Q: What does rev-vdW-DF2 give for CdI2-type HfSe2?
A: The volume is 25 Å³/atom.

Q: What does DFT-PBEsol give for an I atom occupying a Se lattice site (4-fold site) in CuScBaSe3 [Cmcm] (1 in 18)?
A: The energy of substitution is 1.3 eV.

Task: estimate the DFT-HSE06 result for Ru2VNb(110) surface [P4/mmm] (8.2 Å film).
Answer: work function 4.7 eV

Q: What does DFT-r2SCAN give for a neutral Hf-on-Al antisite in HfCoAl [P31m] (27-atom cell)?
A: The avg. 1NN radial relaxation around the defect (+ outward, − inward) is 0.054 Å and the maximum host-atom displacement is 0.145 Å.